Calculated properties

| Formula | Space group | System | Functional | Result |
|---|---|---|---|---|
| ZrYP2(10-10) surface | R-3m | 11.0 Å thick layer | r2SCAN | mean nearest-neighbour distance 2.612 Å; distance between the top and bottom atomic planes of the slab 9.978 Å; minimum nearest-neighbour distance 2.447 Å |
| Au3Pt2(10-11) surface | R-3m | 7.3 Å thick layer | r2SCAN | mean nearest-neighbour distance 2.724 Å; distance between the top and bottom atomic planes of the slab 6.561 Å; minimum nearest-neighbour distance 2.697 Å |
| GaCd2AgSe4(100) surface | I-42m | 12.0 Å thick layer | HSE06 | mean nearest-neighbour distance 2.476 Å; distance between the top and bottom atomic planes of the slab 12.44 Å; minimum nearest-neighbour distance 2.345 Å |
| GaNiPdBa(11-20) surface | R3m | 4.3 Å thick layer | r2SCAN | mean nearest-neighbour distance 2.555 Å; distance between the top and bottom atomic planes of the slab 2.613 Å; minimum nearest-neighbour distance 2.369 Å |
| Sn3In(0001) surface | P6_3/mmc | 10.9 Å thick layer | PBEsol | mean nearest-neighbour distance 3.263 Å; distance between the top and bottom atomic planes of the slab 8.415 Å; minimum nearest-neighbour distance 3.240 Å |
| InCdPSe | - | (11-20) slab, thickness: approx. 8 Å, indexing: ordered cell, substitution: As for outermost P | PBEsol | mean nearest-neighbour distance 2.554 Å; vertical height h between the lowest and highest atoms 7.030 Å; nearest-neighbor distance between a substituted site and the rest of the film 2.572 Å |
| alpha-CsReO4 | I41/amd | (001) surface, 7.3 Å film | r2SCAN | mean nearest-neighbour distance 1.958 Å; distance between the top and bottom atomic planes of the slab 5.490 Å; minimum nearest-neighbour distance 1.738 Å |
| BaPtSi3 | I4mm | (100) surface, 4.4 Å film | r2SCAN | mean nearest-neighbour distance 2.615 Å; distance between the top and bottom atomic planes of the slab 3.169 Å; minimum nearest-neighbour distance 2.390 Å |
| KZrTe2 | R3m | (11-20) surface, 6.1 Å film | r2SCAN | mean nearest-neighbour distance 3.009 Å; distance between the top and bottom atomic planes of the slab 5.255 Å; minimum nearest-neighbour distance 2.816 Å |
| PbN3Br(010) surface | Pnma | 8.4 Å thick layer | r2SCAN | mean nearest-neighbour distance 1.772 Å; distance between the top and bottom atomic planes of the slab 7.053 Å; minimum nearest-neighbour distance 1.160 Å |
| HfGeO4(100) surface | P4/nbm | 10.2 Å thick layer | HSE06 | mean nearest-neighbour distance 1.836 Å; distance between the top and bottom atomic planes of the slab 9.533 Å; minimum nearest-neighbour distance 1.773 Å |
| Ni3Sc2Si(10-10) surface | P6_3/mmc | 8.6 Å thick layer | r2SCAN | mean nearest-neighbour distance 2.484 Å; distance between the top and bottom atomic planes of the slab 7.272 Å; minimum nearest-neighbour distance 2.309 Å |
| AgSr5O6(010) surface | C2/m | 10.5 Å thick layer | r2SCAN | mean nearest-neighbour distance 2.363 Å; distance between the top and bottom atomic planes of the slab 8.636 Å; minimum nearest-neighbour distance 2.217 Å |
| SnPd(11-20) surface | P6_3/mmc | 6.1 Å thick layer | r2SCAN | mean nearest-neighbour distance 2.677 Å; distance between the top and bottom atomic planes of the slab 3.952 Å; minimum nearest-neighbour distance 2.664 Å |
| MoNb10(001) surface | C2/m | 12.3 Å thick layer | r2SCAN | mean nearest-neighbour distance 2.712 Å; distance between the top and bottom atomic planes of the slab 11.15 Å; minimum nearest-neighbour distance 2.528 Å |
| Ti2Hf2Se7Te | Pm | two-dimensional crystal, thickness of 2 layers | r2SCAN+D3(BJ) | mean nearest-neighbour distance 2.601 Å; vertical height h between the lowest and highest atoms 9.701 Å; average interlayer distance d 6.252 Å |